Calculated properties

CaMnO3 [Imma]
functional: r2SCAN+U shifted to the HSE06 gap
RI at 589 nm (along a): 2.85
refractive index n along [010] at λ = 589 nm: 2.90
refractive index n<sub>c</sub> at 589 nm: 2.90

Cd1 Cl1 S2 Sb1 [Pnma, orthorhombic]
functional: r2SCAN shifted to the HSE06 gap
RI at 589 nm (along a): 2.76
refractive index n along [010] at λ = 589 nm: 3.21
refractive index n<sub>c</sub> at 589 nm: 2.91

RbKSiSeS2 [C2/m]
functional: r2SCAN+rVV10 shifted to the HSE06 gap
refractive index n along [010] at λ = 589 nm: 1.92
refractive index along a* (λ = 589 nm): 2.02
refractive index n<sub>c</sub> at 589 nm: 2.08

Ag1 Br2 C4 O2 [P2<sub>1</sub>/c, monoclinic]
functional: r2SCAN+rVV10 shifted to the HSE06 gap
refractive index n for 589 nm light polarised at 10° to the c axis: 1.94
refractive index n along [010] at λ = 589 nm: 1.97
n(589 nm) nearly ⊥ bc: 2.11

CaGaIO6 [P-31c]
functional: r2SCAN shifted to the HSE06 gap
ordinary refractive index at 589 nm: 1.85
refractive index n<sub>c</sub> at 589 nm: 1.80

Mn3 O24 P6 Sn1 [P1, triclinic]
functional: r2SCAN+U shifted to the HSE06 gap
refractive index at 589 nm in a direction 56° from the b axis: 1.46
refractive index n for 589 nm light polarised at 25° to the c axis: 2.27
n (λ = 589 nm, E at 17° to a): 2.51

C<sub>18</sub>H<sub>28</sub>CuF<sub>2</sub>N<sub>4</sub>O<sub>6</sub> [P-1, triclinic]
functional: r2SCAN+rVV10 shifted to the HSE06 gap
refractive index at 589 nm in a direction 8° from the b axis: 1.49
n (λ = 589 nm, E at 23° to a): 1.70
refractive index n for 589 nm light polarised at 25° to the c axis: 1.75

Ca2CoIrO6 [P-1]
functional: r2SCAN+U shifted to the HSE06 gap
refractive index at 589 nm in a direction 32° from the b axis: 2.79
principal refractive index at 589 nm (axis nearly normal to the ab plane): 2.60
n (λ = 589 nm, E at 6° to a): 2.60